According to DFT (r2SCAN), Ba3La3YO9 (R3) has a hole effective mass mh* harmonically averaged over directions of 1.563 m_0, a maximum phonon frequency at Γ (simulation cell) of 612.0 1/cm and a mixing enthalpy with respect to R3 Ba3Y4O9 and R3 Ba3La4O9 of 17.88 meV/atom.
At the DFT (LDA) level, K3BiF6 (R3) (remark: doubtful) shows a hole effective mass mh* harmonically averaged over directions of 5.477 m_0.